Calculated properties

| compound | space group | method | formation energy difference (RPA − DFT) [eV/atom] |
|---|---|---|---|
| TiPt$_{2}$ | Immm | derived from VASP (r²SCAN) and from the RPA on formation and cohesion (on r²SCAN's orbitals) | 0.048 |